When a chlorine-on-selenium substitution in LiH2SeI [Pmma] (1 in 8) is calculated with HSE (remark: doubtful: it includes the strain energy of another functional's geometry), the substitution energy is 2.12 eV. We ran GGA-PBEsol on a mercury-on-aluminum substitution in MoSi2-type Au2Al (1 in 9) and found that its substitution energy is 1.66 eV. When Hg substituting for In in Ag5InSn [C2/c] (1 in 4) is calculated with OFR2 (remark: doubtful: it includes the strain energy of another functional's geometry), the substitution energy is 0.20 eV. We ran r²SCAN on a niobium-on-titanium substitution in TiTaGe [P31m] (1 in 9) and found that its substitution energy is 0.85 eV. We ran PET-OMat-S (machine-learned potential) on a phosphorus-on-tellurium substitution (site 1 of 3) in Hg6SSe2Te3 [P1] (1 in 9) and found that its substitution energy is 0.87 eV. We ran HSE on a phosphorus-on-platinum substitution in PtTe [R-3m] (1 in 14) (remark: doubtful: it includes the strain energy of another functional's geometry) and found that its substitution energy is 1.72 eV. When a hafnium-on-niobium substitution (next to 7 Mo and 1 Nb) in Nb9Mo7 [Pm-3m] (1 in 18) is calculated with r2SCAN+SOC (remark: doubtful: it includes the strain energy of another functional's geometry), the substitution energy is 0.35 eV. We ran GGA-PBEsol on a phosphorus-on-sulfur substitution (4-fold site) in Ba2Cu3VS6 [C2/c] (1 in 12) and found that its substitution energy is 1.27 eV.